DFT results

(0001)-oriented wurtzite-type Al₀.₆₇Sc₀.₃₃N between Ru(0001) electrodes at zero bias, 8 cation planes thick, ordered alloy with zigzag chains of the rarer cation, hcp Ru strained to fit the film, abrupt single-domain model, with 1/3 N added for each outermost cation at its top interface, polarized toward the top interface by LDA on r2SCAN+rVV10 geometries (remark: not checked against measurements) -> shift of the top interface's electron barrier from the stoichiometric interface's 0.14 eV